CaCoSi₂ (Pbcm); r2SCAN; compression modulus 111 GPa
Cs₁₆Li₁₆Co₇BO₃₂ (P1); HSE06; crystal density 4.42 g/cm^3; energy above the lowest-energy combination of other phases 27 meV/atom
Ga₄Al₂O₉ (C2/m), carriers: electrons; HSE06 with spin-orbit coupling where it matters, over all directions; conduction-band effective mass 0.41 m_0
(101) IrPt₃Si₂ surface (P4̄m2); PBEsol; surface formation energy 2.0 J m-2
(001) Pa₃O surface (Immm); r2SCAN; WF 3.1 eV
Hf₂Zr₂TiC₃N₂ (Cm); r2SCAN; cell volume per atom 12 Å^3/atom
Ba₂TiGeO₆ (Pm3̄m); r²SCAN+rVV10; crystal density 6.66 g/cm^3; energy above the lowest-energy combination of other phases 52 meV/atom; E_coh per atom 6.02 eV per atom
NbPd3 (Pmmn), (101) surface; r2SCAN; surface formation energy 2.1 J m-2
Zr₃SiO₈ (I4̄2m); r2SCAN; magnetization M 0.0 Bohr magnetons per atom
(110) LiRuZnSb surface (F4̄3m); RPBE; RPBE ΔE_ads(*H) -0.31 eV
Be₄PoTe₃ (I4̄2m); r²SCAN+rVV10; magnetization M 0.0 Bohr magnetons per atom
Sr₃AlSb₂P (Cmce); HSE06; calculated minimum direct band gap 1.20 eV; calculated band-gap energy (incl. SOC) 1.06 eV